zinc-blende Sn$_{0.5}$Ge$_{0.5}$(110) slab, 6.5 Å film, hydrogen-capped | GGA-PBEsol | theoretical minimum direct energy gap 1.200 eV
Cd$_2$ZnTe$_3$ [P3m1, #156] | GGA-PBE | lattice constant a 4.564 Å | c 22.62 Å